formula & symmetry & system & functional & remark & result & lab value \\
\hline
hexagonal GaN & - & tungsten interstitial, total magnetic moment 0 μB for q = +6 and 1 μB for q = +5, metastable configuration at q = +5 & HISS & the same atoms are lower as another defect; an unsure charge correction; this method missed its lab check & trap level Et − Ev (+5/+6) 0.58 eV; trap depth Ec − Et (+5/+6) 3.48 eV & - \\
Zn_i in amorphous CaMgSi₂O₆ & - & mean over the most stable site of each cell & PBEsol on r2SCAN geometries & not checked against measurements; a learned potential made the glass & trap level Et − Ev (0/+2) 2.84 eV & - \\
B-Ta₂O₅ & No. 15 & substitutional platinum impurity at the tantalum site & G0W0@r2SCAN + r2SCAN relaxation energies & spin-orbit coupling matters here, and is left out; less sure for a partly filled d or f shell; the host's gap is unsure; not converged with the cell's size; not checked against measurements & acceptor ionization energy (−1/0) 1.25 eV & - \\
zinc-blende GaP & No. 216 & substitutional copper impurity at the gallium site, most stable geometry for each charge state & r2SCAN & not checked against measurements & acceptor ionization energy (−1/0) 0.22 eV; pressure coefficient of the (0/-1) transition level relative to the valence band maximum -2 meV/GPa; pressure coefficient of the depth of the (0/-1) charge transition level below the conduction band edge -17 meV/GPa & GaP (F-43m): defect level above the valence band 0.5 eV (for Cu, acceptor, neutral to singly ionized, substitutional metal site) \\
zinc-blende AlP & - & substitutional arsenic impurity at the aluminum site & r2SCAN with HSE06 band edges & - & trap level Et − Ev (+1/+2) 0.88 eV; trap depth Ec − Et (+1/+2) 1.40 eV; trap level Et − Ev (0/+1) 1.42 eV; donor ionization energy (0/+1) 0.86 eV & - \\
h-BN & No. 194 & substitutional platinum impurity at the boron site & HSE06 & spin-orbit coupling matters here, and is left out; less sure for a partly filled d or f shell; the host's gap may be too narrow & trap level Et − Ev (−3/−2) 5.01 eV; trap depth Ec − Et (−3/−2) 0.51 eV & - \\
zinc-blende SiGe & F-43m & Se on Si's site, an ordered alloy, net spin 0 μB at charge +2 and 1 μB at charge +1 & r2SCAN & this method missed its lab check & trap level Et − Ev (+1/+2) 0.15 eV; trap depth Ec − Et (+1/+2) 0.63 eV & - \\
free-standing 1T-PtS₂ monolayer with S at the Pt site & - & - & HSE06 & the defect holds the carrier little better than the perfect sheet does; such values missed their lab check & trap level Et − Ev (+1/+2) -0.32 eV; trap depth Ec − Et (+1/+2) 3.01 eV; absolute (+2/+1) transition level (vacuum level = 0) -7.34 eV & - \\
nitrogen incorporated in place of oxygen in an amorphous In-Zn-O network (In-to-Zn ratio of 2 to 1) & - & O site, d(O–In) = 2.05, 2.10, 2.20, 2.34 Å in the pristine structure & HSE06 & a learned potential made the glass; not checked against measurements, and a related check on crystals missed; one site in one model & trap level Et − Ev (−1/+1) 2.17 eV & - \\
free-standing 1T-PtSe₂ monolayer with N at the Se site & - & - & HSE06 & the carrier is lower when delocalised; such values missed their lab check & trap level Et − Ev (0/+1) -0.34 eV; donor ionization energy (0/+1) 2.32 eV; absolute (+1/0) transition level (vacuum level = 0) -6.47 eV & - \\
sinoite (Si₂ON₂) & - & substitutional tungsten impurity at the silicon site & DD-RSH-CAM & spin-orbit coupling matters here, and is left out; less sure for a partly filled d or f shell; the host's gap may be too wide & trap level Et − Ev (−3/−2) 6.27 eV; trap depth Ec − Et (−3/−2) 1.84 eV & - \\
HfZrO₄ & No. 7 & vacant zirconium site, total magnetic moment 0 μB for q = -2 and 1 μB for q = -3, metastable configuration at q = -2 & r2SCAN & one charge is never the lowest (negative U); this method missed its lab check & trap level Et − Ev (−3/−2) 0.74 eV; trap depth Ec − Et (−3/−2) 3.72 eV & - \\
polar orthorhombic ZrO₂ & - & substitutional tungsten impurity at the zirconium site & r2SCAN with HSE06 band edges & spin-orbit coupling matters here, and is left out; less sure for a partly filled d or f shell; the host's gap may be too narrow & trap level Et − Ev (−3/−1) 4.78 eV; trap depth Ec − Et (−3/−1) 0.72 eV & - \\
diamond cubic Si & - & rhenium interstitial, μ_tot(q = 0) = 1 μB, μ_tot(q = -1) = 2 μB & r2SCAN & the spin is unsure; this method missed its lab check & acceptor ionization energy (−1/0) 0.76 eV; trap depth Ec − Et (−1/0) 0.01 eV & Si (Fd-3m): defect level below the conduction band 0.07 eV (for Re, acceptor, probably interstitial) \\
Ru_i in amorphous HfSiO₄ & - & mean over the most stable site of each cell & r2SCAN & not checked against measurements; a learned potential made the glass & trap level Et − Ev (+3/+4) 0.35 eV; trap level Et − Ev (+2/+3) 1.38 eV; trap level Et − Ev (+1/+2) 2.41 eV; trap level Et − Ev (0/+1) 2.82 eV; acceptor ionization energy (−1/0) 3.28 eV & - \\
oxygen interstitial (O_i) in amorphous In-Zn oxide with In:Zn = 1:1 & - & at a site where it rests at charge 0 as a peroxide ion, with O bonded to Zn at 2.16 Å, In at 2.18 Å, In at 2.30 Å, and O bonded to Zn at 2.16 Å, In at 2.16 Å, In at 2.39 Å & HSE06 (relaxed in HSE06) & a learned potential made the glass; not checked against measurements, and a related check on crystals missed; one site in one model & trap level Et − Ev (−2/0) 1.40 eV & - \\
GeSi3 & P-4m2 & Cd on Si's site, an ordered alloy, on the 2g site with 2 Si + 2 Ge neighbours at a mean 2.38 Å & r2SCAN with HSE06 band edges & a charge may not be stable; this method missed its lab check & trap level Et − Ev (−2/−1) 0.82 eV; trap depth Ec − Et (−2/−1) 0.10 eV & - \\
Ga on Te's site in free-standing monolayer GaTe & - & - & r2SCAN+rVV10+SOC & such values missed their lab check & trap level Et − Ev (+1/+2) -0.80 eV; trap depth Ec − Et (+1/+2) 2.51 eV; absolute (+2/+1) transition level (vacuum level = 0) -6.21 eV; trap level Et − Ev (0/+1) 0.00 eV; donor ionization energy (0/+1) 1.71 eV; absolute (+1/0) transition level (vacuum level = 0) -5.41 eV & - \\
Co substituting for Mo adjacent to V_S in free-standing monolayer 2H-MoS₂ & - & - & dielectric-dependent range-separated hybrid r2SCAN & such values missed their lab check & trap level Et − Ev (0/+1) 0.75 eV; donor ionization energy (0/+1) 2.00 eV; absolute (+1/0) transition level (vacuum level = 0) -5.91 eV; acceptor ionization energy (−1/0) 1.78 eV; trap depth Ec − Et (−1/0) 0.98 eV; absolute (0/-1) transition level (vacuum level = 0) -4.88 eV & - \\
InGaZnO₄ & No. 10 & substitutional iridium impurity at the gallium site, ordered cations, spin moment of 1 μB in the +3 charge state and 0 μB in the +2 charge state & HISS & this method missed its lab check & trap level Et − Ev (+2/+3) 0.32 eV; trap depth Ec − Et (+2/+3) 3.72 eV & - \\
substrate-free 1L-SnO with one adsorbed Sn atom & - & - & dielectric-dependent range-separated hybrid r2SCAN & such values missed their lab check & trap level Et − Ev (0/+1) 2.67 eV; donor ionization energy (0/+1) 2.95 eV; absolute (+1/0) transition level (vacuum level = 0) -4.38 eV; acceptor ionization energy (−1/0) 3.72 eV; trap depth Ec − Et (−1/0) 1.90 eV; absolute (0/-1) transition level (vacuum level = 0) -3.34 eV & - \\
Ag_W in free-standing monolayer 2H-WS₂ & - & - & rev-vdW-DF2 & such values missed their lab check & trap level Et − Ev (−2/−1) 2.36 eV; trap depth Ec − Et (−2/−1) -0.49 eV; absolute (-1/-2) transition level (vacuum level = 0) -3.57 eV & - \\
monoclinic Ga₂O₃ & - & magnesium interstitial & r2SCAN with HSE06 band edges + a hydrogenic model with r2SCAN's band mass & a lower state may be missing; the host's gap may be too narrow & trap level Et − Ev (+1/+2) 4.08 eV; trap depth Ec − Et (+1/+2) 0.12 eV; trap level Et − Ev (0/+1) 4.17 eV; donor ionization energy (0/+1) 0.03 eV & - \\
α-quartz SiO₂ & - & gold interstitial, μ_tot(q = +2) = 1 μB, μ_tot(q = +1) = 0 μB & r2SCAN & one charge would lose its carrier to a band; this method missed its lab check & trap level Et − Ev (+1/+2) -0.04 eV; trap depth Ec − Et (+1/+2) 6.65 eV & - \\
monoclinic HfO₂ & No. 14 & substitutional technetium impurity at the hafnium site, μ_tot(q = -4) = 1 μB, μ_tot(q = -5) = 0 μB & DD-r2SCAN & one charge is never the lowest (negative U) & trap level Et − Ev (−5/−4) 5.66 eV; trap depth Ec − Et (−5/−4) 0.92 eV & - \\
4H-SiC & P63mc & interstitial Zn & r2SCAN with HSE06 band edges & a lower state may be missing; the host's gap may be too narrow & trap level Et − Ev (0/+2) 2.60 eV; trap depth Ec − Et (0/+2) 0.54 eV & - \\
cubic In₂O₃ & - & oxygen divacancy, total magnetic moment 1 μB for q = +3 and 0 μB for q = +2, metastable configuration at q = +3 & HISS & one charge is never the lowest (negative U); the pair isn't bound at some charges; this method missed its lab check & trap level Et − Ev (+2/+3) 1.86 eV; trap depth Ec − Et (+2/+3) 1.68 eV & - \\
through-layer Se divacancy on neighbouring sites of the two faces of free-standing single-layer 1T-ZrSe₂ & - & - & HSE06 & a shallow level, mostly set by the cell's size; depends on the cell's size; the same atoms are lower as another defect; such values missed their lab check & trap level Et − Ev (0/+1) 1.02 eV; donor ionization energy (0/+1) 0.18 eV; absolute (+1/0) transition level (vacuum level = 0) -5.16 eV & - \\
N_S point defect in 1L Janus MoSSe (2H), free-standing & - & - & rev-vdW-DF2 & such values missed their lab check & trap level Et − Ev (0/+1) -0.03 eV; donor ionization energy (0/+1) 1.64 eV; absolute (+1/0) transition level (vacuum level = 0) -5.89 eV; acceptor ionization energy (−1/0) 0.87 eV; trap depth Ec − Et (−1/0) 0.75 eV; absolute (0/-1) transition level (vacuum level = 0) -4.99 eV & - \\
Re substituting for W adjacent to V_Se in free-standing monolayer 2H-WSe₂ & - & - & r2SCAN+rVV10 & such values missed their lab check & trap level Et − Ev (0/+1) 0.28 eV; donor ionization energy (0/+1) 1.42 eV; absolute (+1/0) transition level (vacuum level = 0) -5.06 eV; acceptor ionization energy (−1/0) 1.40 eV; trap depth Ec − Et (−1/0) 0.30 eV; absolute (0/-1) transition level (vacuum level = 0) -3.95 eV & - \\
FeSi-type RuSi & - & titanium interstitial & r2SCAN with HSE06 band edges + a hydrogenic model with r2SCAN's band mass & an unsure finite-size correction; a lower state may be missing; the guest may have taken a host atom's site; spin-orbit coupling matters here, and is left out; less sure for a partly filled d or f shell; a level near a band edge may be too shallow; this method missed its lab check & trap level Et − Ev (+1/+2) 0.70 eV; trap depth Ec − Et (+1/+2) 0.05 eV & - \\
wurtzite BeO & P63mc & H on O's site & HSE06 & the carriers may be the host's own; the host's gap may be too narrow; this method missed its lab check & trap level Et − Ev (−1/+1) 7.07 eV; trap depth Ec − Et (−1/+1) 2.49 eV & - \\